crystal, space group, case, theory, result
Nb2TiWO8, Cm, +1.5% uniaxial strain along [001], DFT-PBE, electronic density of states near the Fermi level (within about 0.4 eV) 0.361 states/eV per atom
Ag2In2SbF, P4mm, at 10 GPa, DFT-PBE, electronic density of states near the Fermi level (within about 0.2 eV) 0.238 states/eV per atom